First-principles data

DFT (PBEsol) gives Cu<sub>2</sub>GeSTe<sub>2</sub> (space group No. 156) a formation energy per atom of -0.05 eV/atom.
DFT (PBEsol) gives Na<sub>3</sub>SbTe<sub>4</sub> (space group No. 221) a formation energy per atom of -0.17 eV/atom.
RPBE gives 3R-MoSSe (remark: doubtful: it includes the strain energy of another functional's geometry) a formation energy per atom of -0.66 eV/atom.
rev-vdW-DF2 predicts that WSn2S2Se4 (space group P3m1) has a formation energy per atom of -0.31 eV/atom.